At the HSE06+D3(BJ) level, interstitial H near the interface of amorphous Al2O3 on SnO(001) (0.4 Å into the amorphous Al2O3 from interface 1, bonded to 1 O at charge +1, bonded to 1 Sn at charge -1) (remark: one site in one model; one charge is only metastable; its depth differs with its charge; this method missed its lab check) shows an ε(+1/-1) − E_VBM, SnO of 0.74 eV, a thermodynamic transition level (+1/-1), energy below the conduction band edge of SnO of -0.49 eV, a (+1/-1) charge transition level above the a-Al2O3 VBM of 3.73 eV and a separation between the amorphous Al2O3 conduction-band edge and the +1/-1 trap level, E_C − E_t of 1.71 eV.